DFT results

| crystal | system | functional | remark | static permittivity perpendicular to c (at fixed strain) | static permittivity along c (at fixed strain) |
|---|---|---|---|---|---|
| Ca-doped wurtzite ZnO with Ca on 25% of cation sites | (0001) film, ε_xx = ε_yy = -2%, single SQS cell (Zn₃₆Ca₁₂O₄₈) | DFT (PBEsol) | not checked against measurements | 8.86 | 10.04 |
| Be-doped wurtzite ZnO with Be on 8.33% of cation sites | (0001) film, ε_xx = ε_yy = +3%, single SQS cell (Zn₄₄Be₄O₄₈) | DFT-LDA | not checked against measurements | 9.78 | 10.64 |
| wurtzite polymorph of Al₀.₆₇Sc₀.₃₃N with As substituting for 8.33 of every 100 anions | zero external stress, random alloy modelled by one Al₃₂Sc₁₆N₄₄As₄ SQS | r²SCAN+rVV10 | - | 10.78 | 13.92 |
| Co-doped wurtzite ZnO with Co on 16.7% of cation sites | zero external stress, random alloy modelled by one Zn₄₀Co₈O₄₈ SQS | HSE06 hybrid DFT | not checked against measurements; an electronic state is unsure | 8.08 | 8.92 |
| Sc-doped wurtzite ZnO with Sc on 12.5% of cation sites and charge-compensating vacancies on 6.25% of cation sites | zero external stress, random alloy modelled by one Zn₃₉Sc₆O₄₈ SQS | DFT (PBEsol) | not checked against measurements | 9.43 | 12.00 |
| Be-doped wurtzite Zn₀.₆₇Mg₀.₃₃O with Be on 4.17% of cation sites | zero external stress, random alloy modelled by one Zn₃₀Mg₁₆Be₂O₄₈ SQS | DFT (PBEsol) | not checked against measurements | 7.99 | 8.98 |
| Ca-Sn co-doped wurtzite AlN with 25% Ca and 25% Sn on the cation sites | zero external stress, random alloy modelled by one Al₂₄Ca₁₂Sn₁₂N₄₈ SQS | HSE06 hybrid DFT | - | 9.96 | 11.65 |